* La2Ag2O5 [C2/m]: r²SCAN density of states within about 0.4 eV of the Fermi energy 0.214 states/eV per atom
* trigonal barium silicide [P-3m1, trigonal]: TPSS density of states within about 0.4 eV of the Fermi energy 0.308 states/eV per atom
* Pt<sub>2</sub>AuCu [P6<sub>3</sub>/mmc, hexagonal]: AM05 density of states within about 0.4 eV of the Fermi energy 0.629 states/eV per atom
* L21 TiCu<sub>2</sub>Al, point defect As<sub>Al</sub>, 1-in-8 replacement: DFT-LDA density of states within about 0.4 eV of the Fermi energy 0.528 states/eV per atom
* La<sub>2</sub>Ir<sub>2</sub>Pt<sub>2</sub>P<sub>3</sub> [I-4m2, tetragonal], point defect As<sub>P</sub> (5-fold site), 1-in-12 replacement: HSE density of states within about 0.4 eV of the Fermi energy 0.243 states/eV per atom
* Ni<sub>3</sub>Si<sub>4</sub> [P-1, triclinic], point defect V<sub>Ni</sub><sup>×</sup> (8-fold site), calculated in a cell of 35 atoms: DFT-LDA density of states within about 0.4 eV of the Fermi energy 0.331 states/eV per atom
* Pt<sub>3</sub>Al [I4/mcm, tetragonal], point defect W<sub>Pt</sub> (site 1 of 2), x_W = 16.7%: AM05 density of states within about 0.4 eV of the Fermi energy 0.857 states/eV per atom
* ZrFe<sub>12</sub> [Immm, orthorhombic]: GGA-PBEsol (remark: doubtful: it relaxed to a cell whose proportions differ from the given one's by over 8%) density of states within about 0.4 eV of the Fermi energy 1.286 states/eV per atom, spin polarization near the Fermi level 8.66 %, maximum site-projected spin moment 2.259 μB
* Sc<sub>3</sub>Cu<sub>4</sub>Ge<sub>4</sub> [Immm, orthorhombic]: HISS density of states within about 0.4 eV of the Fermi energy 0.171 states/eV per atom
* V-phase Sc<sub>2</sub>AlSi<sub>2</sub>, point defect Cd<sub>Al</sub>, 1-in-6 replacement: HSE density of states within about 0.4 eV of the Fermi energy 0.267 states/eV per atom
* CaLa2SnO [P4/mmm]: SG4 density of states within about 0.4 eV of the Fermi energy 0.768 states/eV per atom
* SrYAu<sub>2</sub>Zn<sub>2</sub> [C2/m, monoclinic]: GGA-PBEsol density of states within about 0.4 eV of the Fermi energy 0.646 states/eV per atom, arithmetic mean of the Voigt and Reuss shear moduli 20.41 GPa, modulus of elasticity (Hill average) 55.44 GPa, Hill-averaged Poisson ratio 0.358, aggregate compressional wave velocity V<sub>P</sub> 3.248 km/s, shear sound speed (polycrystalline) 1.528 km/s
* MoRuCoSi<sub>3</sub> [R3m, rhombohedral]: GGA-PBEsol density of states within about 0.4 eV of the Fermi energy 0.374 states/eV per atom
* CdSiAs2 [P-4m2], B substituting for Si, 1 in 8: GGA-PBEsol density of states within about 0.4 eV of the Fermi energy 0.248 states/eV per atom
* TaFePt<sub>2</sub> [I4/mmm, tetragonal], point defect V<sub>Fe</sub><sup>×</sup>, calculated in a cell of 36 atoms: OFR2 density of states within about 0.4 eV of the Fermi energy 0.569 states/eV per atom, spin polarization near the Fermi level -41.23 %, total magnetic moment per cell 19.01 μB, maximum site-projected spin moment 2.523 μB
* Ti<sub>4</sub>NiC<sub>2</sub> [Cmcm, orthorhombic], point defect Mn<sub>Ni</sub>, 1-in-6 replacement: HISS density of states within about 0.4 eV of the Fermi energy 0.310 states/eV per atom